First-principles data

compound & space group & theory & interband ε2 averaged over 800–2500 nm \\
\hline
tetragonal ZrCuSn2 & P4/nmm & r2SCAN meta-GGA & 25 \\
YFeBC & P4/nmm & r2SCAN meta-GGA & 18 \\
cubic YAu3 & Fm-3m & r2SCAN meta-GGA & 45 \\
orthorhombic NbFeGa & Imma & r2SCAN meta-GGA & 39 \\